Computed values

ωB97M-V/SMD//B3LYP-D4 run on third intermediate in the aqueous cleavage of the Si-N bond of Si(OH)3-NHSiF3 (a cluster model of silicon nitride) by HF2⁻, 3 further explicit waters, etchant at 1 mol/L, associative path; at this point: adduct finished: Si-N Wiberg bond order (bond to the leaving group) = 0.32, intrinsic atomic orbital charge on the central Si = 1.91 e, intrinsic atomic orbital charge on the leaving N = -1.02 e, Si-F Wiberg bond order (new bond) = 0.54
ωB97M-V/SMD//B3LYP-D4 run on fourth intermediate in the aqueous cleavage of the Si-N bond of Si(NHSiH3)(NH2)2-NH2 (a cluster model of silicon nitride) by HF with H3O⁺, 3 further explicit waters, etchant at 1 mol/L, its parts already together, associative path; at this point: adduct finished: Si-N Wiberg bond order (bond to the leaving group) = 0.45, intrinsic atomic orbital charge on the central Si = 1.78 e, intrinsic atomic orbital charge on the leaving N = -0.76 e
ωB97M-V/SMD//B3LYP-D4 run on first intermediate in the aqueous cleavage of the Si-N bond of Si(NH2)(OH)2-NH2 (a cluster model of silicon nitride) by water, 3 further explicit waters, in pure water, associative path; at this point: adduct finished: Si-N Wiberg bond order (bond to the leaving group) = 0.42, intrinsic atomic orbital charge on the central Si = 1.78 e, intrinsic atomic orbital charge on the leaving N = -0.77 e
ωB97M-V/SMD//B3LYP-D4 run on the first transition state in the aqueous cleavage of the Si-N bond of Si(CH2SiH3)(OH)2-NHSiH3 (a cluster model of SiCN) by HF2⁻, 3 further explicit waters, etchant at 1 mol/L, associative path; at this point: Si-F forms finished: Si-N Wiberg bond order (bond to the leaving group) = 0.50, intrinsic atomic orbital charge on the central Si = 1.76 e, intrinsic atomic orbital charge on the leaving N = -0.95 e, Si-F Wiberg bond order (forming bond) = 0.15
ωB97M-V/SMD//B3LYP-D4 run on third transition state in the aqueous cleavage of the Si-N bond of Si(SiH3)(NH2)2-NHSiH3 (a cluster model of silicon-rich nitride) by water (helped by H3PO4), 3 further explicit waters, etchant at 1 mol/L, associative path; at this point: H transfer finished: Si-N Wiberg bond order (bond to the leaving group) = 0.56, intrinsic atomic orbital charge on the central Si = 1.35 e, intrinsic atomic orbital charge on the leaving N = -1.06 e
ωB97M-V/SMD//B3LYP-D4 run on the second intermediate in the aqueous cleavage of the Si-N bond of Si(NH2)2F-NHSiH3 (a cluster model of silicon nitride) by HF2⁻ with NH4⁺, 3 further explicit waters, etchant at 1 mol/L, its parts already together, associative path; at this point: adduct finished: Si-N Wiberg bond order (bond to the leaving group) = 0.85, intrinsic atomic orbital charge on the central Si = 1.90 e, intrinsic atomic orbital charge on the leaving N = -1.17 e
ωB97M-V/SMD//B3LYP-D4 run on second transition state in the aqueous cleavage of the Si-N bond of SiF-NH at a corner of the cage Si4(NH)6, whose other corners bear H (a cluster model of silicon nitride) by acid hydrolysis with H3O⁺, 3 further explicit waters, etchant at 1 mol/L, associative path; at this point: Si-N breaks and 3 H transfers finished: Si-N Wiberg bond order (bond to the leaving group) = 0.20, intrinsic atomic orbital charge on the central Si = 1.86 e, intrinsic atomic orbital charge on the leaving N = -0.99 e
ωB97M-V/SMD//B3LYP-D4 run on the fourth intermediate in the aqueous cleavage of the Si-N bond of Si(NH2)2F-NHSiH3 (a cluster model of silicon nitride) by H3PO4, 2 further explicit waters, etchant at 1 mol/L, associative path; at this point: adduct finished: Si-N Wiberg bond order (bond to the leaving group) = 0.64, intrinsic atomic orbital charge on the central Si = 1.79 e, intrinsic atomic orbital charge on the leaving N = -1.15 e
ωB97M-V/SMD//B3LYP-D4 run on second intermediate in the aqueous cleavage of the Si-N bond of Si(NHSiH3)F2-NHSiH3 (a cluster model of silicon nitride) by water, 3 further explicit waters, in pure water, associative path; at this point: adduct finished: Si-N Wiberg bond order (bond to the leaving group) = 0.76, intrinsic atomic orbital charge on the central Si = 1.86 e, intrinsic atomic orbital charge on the leaving N = -1.19 e, Si-O Wiberg bond order (new bond) = 0.63
ωB97M-V/SMD//B3LYP-D4 run on the third transition state in the aqueous cleavage of the Si-N bond of SiF3-NHSiH3 (a cluster model of silicon nitride) by water (helped by H2SO4), 3 further explicit waters, etchant at 1 mol/L, its parts already together, associative path; at this point: Si-O forms finished: Si-N Wiberg bond order (bond to the leaving group) = 0.49, intrinsic atomic orbital charge on the central Si = 2.02 e, intrinsic atomic orbital charge on the leaving N = -0.95 e, Si-O Wiberg bond order (forming bond) = 0.05
ωB97M-V/SMD//B3LYP-D4 run on second transition state in the aqueous cleavage of the Si-N bond of Si(NH2)F2-NH2 (a cluster model of silicon nitride) by acid hydrolysis with H3O⁺, 3 further explicit waters, etchant at 1 mol/L, associative path; at this point: H transfer finished: Si-N Wiberg bond order (bond to the leaving group) = 0.45, intrinsic atomic orbital charge on the central Si = 1.92 e, intrinsic atomic orbital charge on the leaving N = -0.77 e
ωB97M-V/SMD//B3LYP-D4 run on fourth transition state in the aqueous cleavage of the Si-N bond of Si(CH3)(NH2)2-NHSiH3 (a cluster model of SiCN) by water (helped by H3PO4), 3 further explicit waters, etchant at 1 mol/L, associative path; at this point: Si-N breaks finished: Si-N Wiberg bond order (bond to the leaving group) = 0.10, intrinsic atomic orbital charge on the central Si = 1.75 e, intrinsic atomic orbital charge on the leaving N = -1.02 e